DFT results

According to HISS, Mn2CoS2O4 [Cm] (-0.8% [010] uniaxial strain) (remark: doubtful: the k-mesh, or the interpolation on it, may be too coarse) has a magnetization M of 0.70 Bohr magnetons per atom.
At the DFT (r2SCAN) level, Zr4Ir7Ge6 [Im-3m] shows a theoretical density of 12.97 g/cm3, a mean nearest-neighbour distance of 2.632 Å, an a-axis length of 8.191 Å and an average first-shell bond length around the Ir site of 2.555 Å.
At the BEEF-vdW level, TiPt3Au2 [Cmmm] shows an electronic DOS in a window of about ±0.2 eV centered on the Fermi energy of 0.506 states/eV per atom.
According to r²SCAN+rVV10, Cr2Te2BrI [Pmm2] (spins alternating (010) planes) has a mean atomic volume of 28.5 Å³ per atom.
According to DFT (r2SCAN), Mn2Hf3Si4 [C2/m] (biaxially strained by +2.25% in the (001) plane, cell otherwise fixed) (remark: doubtful) has a ΔE vs. the undeformed cell of 18.82 meV atom⁻¹.
According to HSE12s, Mo5Co3Ni2 [Cm] (pressure: 10 GPa) has an electronic DOS in a window of about ±0.2 eV centered on the Fermi energy of 0.550 states/eV per atom.
At the PET-MAD-S 1.6 (machine-learned potential) level, Rb3AlF6 [I4/m] shows a softest optical mode frequency at q = 0 (negative if unstable) of 41.44 cm-1.
According to rVV10, NbMoSe4 [Amm2] has an electronic DOS in a window of about ±0.4 eV centered on the Fermi energy of 0.439 states/eV per atom and a ΔE relative to the Pmmn configuration of 2.075 meV atom⁻¹.
At the DFT (LDA) level, ordered BeGeP1.5Sb0.5 [C2] shows a mean atomic volume of 18.5 Å³ per atom.
According to DFT (PBEsol), Cu4Si [I4/m] has a calculated bandgap of 0.00 eV.
At the DFT (r2SCAN) level, Ba2TlP2 [Cmc21] (remark: doubtful) shows an electronic DOS in a window of about ±0.2 eV centered on the Fermi energy of 0.291 states/eV per atom.
According to hybrid DFT (HSE06), ordered NaIn0.5Ga0.5Te2 [Amm2] has a calculated minimum direct band gap of 1.211 eV.
According to SCAN+rVV10, GdIn2 [P6/mmm] has a mean atomic volume of 24.9 Å³ per atom.
According to BLYP+D3, NaLiZnS2 [P3m1] (+0.75% (0001) biaxial strain) has a harmonic average of the effective mass of holes over crystal directions of 0.757 mₑ, a ΔE vs. the undeformed cell of 0.834 meV atom⁻¹ and a mean in-plane stress σ∥ (positive = tensile) of 0.911 GPa.
According to r²SCAN+SOC, LaTaO4 [Pbca] (+2.4% (001) biaxial strain) has a harmonic average of the effective mass of holes over crystal directions of 0.937 mₑ, a ΔE vs. the undeformed cell of 14.25 meV atom⁻¹ and a mean in-plane stress σ∥ (positive = tensile) of 6.532 GPa.
At the GLLB-SC level, ordered MgSn0.5Si0.5As2 [I-4] (+1% (100) biaxial strain) shows a harmonic average of the effective mass of holes over crystal directions of 0.297 mₑ.